With rev-vdW-DF2, we obtain for the band of the symmetric C-H stretch of CH3 bonded to O (3 modes per cell) at the reacting site after the step O-H* + Hf(OMe)4 → O-Hf(OMe)3* + MeOH on α-cristobalite SiO$_{2}$(101) surface with 4.9 single silanol groups per nm² (cell area 1.6 nm²) (remark: the product may have lower forms) a mean length of the stretching bonds of 1.104 Å. Calculations on the band of the symmetric Si-C stretch of CH3 bonded to Si (mixed with the bend of NH bonded to two Si; one mode per cell) at the reacting site after the step N-H* + SiMe3(NMe2) → N-SiMe3* + HNMe2 on Si(100)-(2×1), with one NH2 and one H on each dimer, and every NH2 on the same side of the row (1.2 nm² cell) with rev-vdW-DF2 (remark: the product may have lower forms) yield a mean length of the stretching bonds of 1.883 Å. Calculations on the band of the Hf-O stretch of O bonded to two Al and Hf (mixed with the skeletal bend at Al bonded to six O; Al-O stretch of O bonded to two Al and Hf; one mode per cell) at the reacting site before the step O-HfCl3* + H2O → O-HfCl2(OH)* + HCl (earlier: HfCl4 binds at O-H and loses Cl as HCl) on hydroxylated α-Al$_{2}$O$_{3}$(0001) surface with 15.3 bridging OH groups per nm² (cell area 1.4 nm²) with rev-vdW-DF2 yield a mean length of the stretching bonds of 1.990 Å. With r²SCAN+rVV10, we obtain for the band of the O-H stretch of OH bonded to two In (3 modes per cell) on In$_{2}$O$_{3}$(111) (bixbyite, hydroxylated, 3.4 bridging OH/nm²) (cell area 1.8 nm²) a mean length of the stretching bonds of 0.962 Å and a Cartesian force constant between the bond's two atoms (along the bond) of 50.1 eV/Å². With r²SCAN+rVV10, we obtain for the band of the N-H stretch of hydrogen-bonded NH2 bonded to Mo and Si (one mode per cell) at the reacting site after the step Mo(CO)6 → Mo(CO)5* + CO on β-Si3N4(0001) with 6.0 NH2 and 6.0 NH per nm² (1.5 nm² cell) (remark: the product may have lower forms) a mean length of the stretching bonds of 1.025 Å, a Cartesian force constant between the bond's two atoms (along the bond) of 35.8 eV/Å² and a hydrogen-bond length from H to N of 2.00 Å. Calculations on the band of the antisymmetric C-H stretch of CH3 bonded to C (2 modes per cell) at the reacting site before the step Et* + H* → C2H6 (earlier: C2H6 dissociates at a bond to H) on bare Ru(0001) surface (cell area 1.0 nm²) with PBEsol yield a mean length of the stretching bonds of 1.102 Å.